First-principles data

CaPd4In2, (100) film, about 8 Å thick (on the ordered crystal's own axes), with Pb for the outermost In by r²SCAN (remark: doubtful) → density of states within about 0.2 eV of the Fermi level 0.572 states/eV per atom
VCr<sub>2</sub>Mn<sub>3</sub> (space group No. 123) by BEEF-vdW → density of states within about 0.2 eV of the Fermi level 1.379 states/eV per atom
Y<sub>6</sub>Bi<sub>5</sub>Te (010) (space group No. 12), 19.8 Å thick by HSE → density of states within about 0.2 eV of the Fermi level 0.262 states/eV per atom
MoIr2 (space group Pnma), (100) surface, 7.1 Å film by r2SCAN+SOC → density of states within about 0.2 eV of the Fermi level 1.032 states/eV per atom
NbVB (100) (space group No. 139), 6.6 Å thick by HSE → density of states within about 0.2 eV of the Fermi level 0.542 states/eV per atom
ThCd<sub>2</sub> (11-20) (space group No. 191), 7.5 Å thick by r²SCAN (remark: doubtful) → density of states within about 0.2 eV of the Fermi level 1.042 states/eV per atom
ZrTiAg, (101) film, about 10 Å thick, with Au for the outermost Ag by optB88-vdW → density of states within about 0.2 eV of the Fermi level 1.222 states/eV per atom, spin polarisation near the Fermi level 3.70 %, largest spin moment on one atom 0.688 μB
Ag<sub>4</sub>In<sub>5</sub>, (100) slab, thickness of about 10 Å, with substitution of the outermost In by Au by r²SCAN (remark: doubtful: the cells may differ in a second way, such as a distortion that only some of them made, so their differences needn't come from the stated change) → density of states within about 0.2 eV of the Fermi level 0.414 states/eV per atom
Zr4GaPN2 (space group P-6m2), (11-20) surface, 5.0 Å film by LDA → density of states within about 0.2 eV of the Fermi level 0.434 states/eV per atom
HfTiSi (space group No. 129) by WC → density of states within about 0.2 eV of the Fermi level 0.821 states/eV per atom
RhCu<sub>4</sub>Zn<sub>5</sub> (101) (space group No. 123), 11.6 Å thick by HSEsol (remark: doubtful) → density of states within about 0.2 eV of the Fermi level 0.282 states/eV per atom
Ti<sub>5</sub>WGe<sub>2</sub>Si<sub>2</sub> (100) (space group No. 65), 5.3 Å thick by HSE → density of states within about 0.2 eV of the Fermi level 0.471 states/eV per atom